r2SCAN+rVV10 predicts that the reaction Mo(NMe2)4 → C8H23MoN4* + H* (by C-H scission; Mo(NMe2)4 = tetrakis(dimethylamido)molybdenum) at a full inhibitor layer of bis(dimethylamino)dimethylsilane (bound by SiMe2(NMe2)2 → SiC4H12N* + C2H6N*; 1.3 per nm²) on bare W(110) (1.48 nm² cell) has a Bader charge of the reacting W atom at the transition state of 0.13 e, a Bader charge of the reacting C atom at the transition state of 0.35 e and a Bader charge of the reacting H atom at the transition state of -0.32 e.